Simulation summary

GGA-PBEsol run on Hg3STe2 (space group I-4m2) finished: ΔEf = -0.13 eV per atom
r²SCAN run on HgZnP (space group F-43m) finished: ΔEf = 0.32 eV per atom
GGA-PBEsol run on B8PN7 (space group P3m1) finished: ΔEf = -0.96 eV per atom
r²SCAN run on Mg2HgSSe2 (space group I-4m2) (remark: doubtful: it includes the strain energy of another functional's geometry) finished: ΔEf = -1.10 eV per atom
SevenNet-0 (machine-learned potential) run on MoTaW2 (space group P4mm) finished: ΔEf = -0.15 eV per atom
PET-MAD-S 1.6 (machine-learned potential) run on TaNb2CN2 (space group P-6m2) finished: ΔEf = -1.08 eV per atom
PET-OMAD-S (machine-learned potential) run on TiRuIrAl (space group F-43m) finished: ΔEf = -0.96 eV per atom
GGA-PBEsol run on Y3Ag2Ir (space group P-3m1) finished: ΔEf = -0.52 eV per atom